Simulation summary

Al3NP2 (Imm2), 10 GPa by PBEsol+D3 => calculated band gap Eg 0.00 eV
KRb3Cl4F4 (Amm2), +1.8% shear, axes [001] and [100] by M08-HX => calculated band gap Eg 7.77 eV
MgZrNi4 (F-43m) by PET-OMat-S (machine-learned potential) => frequency of the lowest Γ-point optical mode (negative values denote imaginary frequencies) 117.5 cm^-1
Si5C (I-4m2), 10 GPa by GFN1-xTB (tight binding) => calculated band gap Eg 0.00 eV
Cd4ZnS3Se2 (R3m) by Stillinger-Weber (force field) => volume per atom 25.0 Å³ per atom
Cu2ZnBr4 (P-42m) by PET-OMAD-S (machine-learned potential) => elastic tensor component C44 18.58 GPa, Hill-averaged Poisson ratio 0.314, vL (polycrystal) 2.947 km s⁻¹, transverse sound velocity vt of the polycrystalline aggregate 1.536 km s⁻¹, θD from the mean sound velocity 176.6 K
N3SO2F (Cc), 1 GPa by HSE06+D3(BJ) => frequency of the lowest Γ-point optical mode (negative values denote imaginary frequencies) 53.04 cm^-1
Zr2TiCu (P4/mmm), +1% biaxial strain in the (100) plane by DFT (r2SCAN) => DOS near EF (about ±0.2 eV) 0.752 states/eV per atom, ⟨vF⟩ 2.915 10⁵ m/s, E(ε) − E(0) 2.286 meV per atom, direction-averaged in-plane stress σip (positive for tension) 1.917 GPa
Mg3HgS4 (Cmmm) by GW (G0W0@PBEsol) => calculated band gap Eg 1.04 eV
Ti5S2Se6Te2 (P3m1) by r2SCAN+rVV10 => frequency of the lowest Γ-point optical mode (negative values denote imaginary frequencies) 15.72 cm^-1
MnCoRhSn (Pmmm) by DFT (r2SCAN) (remark: doubtful: it relaxed to a cell whose proportions differ from the given one's by over 8%) => Hill-averaged Poisson ratio 0.304, vL (polycrystal) 5.101 km s⁻¹, transverse sound velocity vt of the polycrystalline aggregate 2.708 km s⁻¹, θD from the mean sound velocity 368.6 K
Mg2ZnSSe2 (Imm2) by DFT (PBEsol) => total (electronic + ionic) dielectric constant 8.0